DFT results

Fe<sub>47</sub>ZnGe<sub>16</sub> (I4/mmm) / r²SCAN / magnetic moment 1.92 μB per atom
Tl<sub>3</sub>AgTe<sub>2</sub> (P2<sub>1</sub>/c), point defect Vac<sub>Tl</sub><sup>0</sup>, under thallium-rich conditions / r2SCAN+rVV10 / E<sub>form</sub> 1.04 eV
TeS<sub>2</sub> (R-3m) / HSE06+D3 / minimum optical phonon frequency at q = 0 -68 cm-1 / highest zone-centre vibrational wavenumber excluding the longitudinal-optical (LO) shift 313 cm-1
TiRh<sub>7</sub> (Fm-3m) / r²SCAN / net transport spin polarization along the majority-spin direction 0.00 % / minimum plasma frequency over all directions 6.86 eV / largest principal value of the plasma frequency tensor 6.86 eV / resistivity × mean free path (ρλ) 6.2 10⁻¹⁶ Ω m² / best-axis resistivity scaling figure of merit ρ<sub>0</sub> × λ 6.2 10⁻¹⁶ Ω m² / resistivity times electron mean free path along the axis where the product is largest 6.2 10⁻¹⁶ Ω m²
Be8Cd7PbSn16P32 (P-4) / HSE / magnetic moment 0.00 μB per atom
SnS (Pnma) / HSE06+D3 / computed band-gap energy 0.93 eV [expt.: band gap 1.08 eV (orthorhombic)]
LaAl<sub>3</sub>O<sub>6</sub> (C2/c) / r²SCAN / ΔH<sub>f</sub> -3.36 eV atom⁻¹
Sc<sub>5</sub>Ge<sub>2</sub> (C2/c) / r²SCAN / ΔH<sub>f</sub> -0.64 eV atom⁻¹